First-principles data

Within HSE06, orthorhombic Ga2AlN3 [Imm2, No. 44] is found to have a net spin moment of 0.0 μB/atom. orthorhombic ThReCo [Imma, No. 74] was studied in r2SCAN, where its net spin moment equals 0.0 μB/atom. Within r2SCAN, the (0001) surface of Co7Pt6 [R-3m] is found to have a specific surface energy of 2.0 J/m2. the (201) monoclinic Sr2Al surface [C2/m, No. 12] was studied in r2SCAN, where its vacuum work function equals 2.4 eV. triclinic Bi4(O2)F10 [P-1, No. 2] was studied in r2SCAN+rVV10, where its net spin moment equals 0.0 μB/atom. trigonal HgGe5Si2SbAs [P3m1, No. 156] was studied in r2SCAN, where its mass per unit volume equals 5.36 g cm⁻³, its decomposition energy (negative if stable) equals 63 meV/atom and its E_coh equals 3.42 eV atom⁻¹. Within r2SCAN, cubic RaTaO3 [Pm-3m, No. 221] is found to have a minimum principal-axis plasma energy ħω_p,min of 4.76 eV, a median-to-maximum ratio of the plasma frequencies along the three principal axes of 1, an α_sol (flat surface) of 35 %, a T_vis (daylight, 10 nm thick film) of 97 %, a plasmonic figure of merit −ε′/ε″ at 633 nm of 4.66 and a R at 633 nm of 81 %. Within r2SCAN+rVV10, hexagonal Zr6Al5C9 [P63/mmc, No. 194] is found to have a ΔEf of -0.7 eV atom⁻¹.